Simulation summary

| Formula | Space group | Functional | Remark | Result |
|---|---|---|---|---|
| Si16BC14N | #121 | r2SCAN | - | average volume per atom 10.4 Å³/atom |
| HgSiSe3 | #62 | r2SCAN | - | incompressibility 16 GPa |
| Ta2FeCoGeSb | #24 | r2SCAN+rVV10 | - | net spin moment 0.00 μ_B/atom |
| B20 cobalt monogermanide | #198 | r2SCAN | the magnetic order is undecided | largest atomic magnetic moment 0.50 μB; spontaneous magnetization 0.00 T; absolute DOS spin polarization at EF 0.00 %; energy advantage of parallel spin alignment over the best alternative arrangement -2.6 meV per magnetic atom |